First-principles data

Within PW6B95-D3(BJ)//ωB97X-D3(BJ), the gas-phase formation of Rh(CH3O)(CO)2 and HCl from RhCl(CO)2 and CH3OH by protonolysis (remark: the same calculation in ωB97M-V missed its lab check on transition metals' reaction enthalpies) is found to have a heat of reaction ΔH at 298 K of 79.1 kJ/mol.